crystal & space group & theory & remark & net magnetic moment [μB/atom] \\
\hline
Zr4SiC3 & P63/mmc & DFT (r2SCAN) & - & 0.00 \\
T2-Al$_2$MgC$_2$ & - & HSEsol & - & 0.00 \\
AlScMgO$_4$ & P2$_1$/m & DFT (r2SCAN) & - & 0.00 \\
CePdIn4 & Cmcm & r²SCAN+rVV10 & the magnetic order is undecided & 0.00 \\